| crystal | space group | case | functional | remark | result |
|---|---|---|---|---|---|
| ordered Sc0.25Ga0.75N | Cm | - | r²SCAN | without LO-TO splitting | highest zone-center phonon frequency 700 cm-1 |
| B11 AuTi | P4/nmm | (001) slab | r²SCAN | - | surface energy 1.58 J/m2 |